{"compound": "GaAl(PO4)2", "space_group": "C2, No. 5", "method": "DFT-r2SCAN", "strongest infrared line [cm-1]": 1107, "strongest infrared line's intensity [km/mol]": 1148, "total infrared intensity [km/mol]": 8455, "highest polar longitudinal frequency [cm-1]": 1237}